Q: What does r2SCAN+rVV10 give for the (20-1) surface of Ag2HfTe3 [C2/m] (ending in Te over Te and HfTe)?
A: The mean in-plane tensile surface stress is 0.6 N/m.

Task: estimate the r2SCAN with HSE06 band edges result for the Sc vacancy in thortveitite (Sc2Si2O7) [C2/m] (in the growth environment that most promotes this defect).
Answer: defect formation energy of the +1 charge state for EF at the valence band edge 5.67 eV, defect formation energy of the -2 charge state for EF at the valence band edge 9.99 eV and defect formation energy of the -3 charge state for EF at the valence band edge 12.74 eV

Q: What does r2SCAN give for the (0 1 0) monoclinic Sc6N5 surface [C2/m] (outermost layer a half layer of Sc2N, subsurface Sc2N2)?
A: The Δz of surface Sc (positive away from the slab center) is -0.18 Å and the Δz of surface N (positive away from the slab center) is -0.20 Å.

Task: estimate the r2SCAN+rVV10 result for the (0 0 1) orthorhombic MgMoTeO6 surface [P2_12_12] (outermost layer 2 O, subsurface Mo).
Answer: cleavage energy Ecl 33.3 meV Å⁻² and mean in-plane tensile surface stress 0.1 N/m

Task: estimate the r2SCAN+rVV10 result for the random-alloy phase of Al0.622Ga0.378Sb [F-43m].
Answer: atomic volume 29 Å^3/atom

Task: estimate the r2SCAN result for the (1 1 1) orthorhombic LaRu2B2 surface [Fddd] (outermost layer La, subsurface B).
Answer: surface energy per unit area 1.6 J/m²

Task: estimate the r2SCAN+rVV10 result for orthorhombic Hf3CBi2 [Immm].
Answer: interlayer spacing in the crystal 9.30 Å and min. interlayer contact length 4.03 Å

Task: estimate the r2SCAN+rVV10 result for the (0 0 1) monoclinic MnSn5Se6 surface [C2/m] (outermost layer a half layer of Sn, subsurface Se, from the bulk band edges).
Answer: CBM depth below vacuum 3.8 eV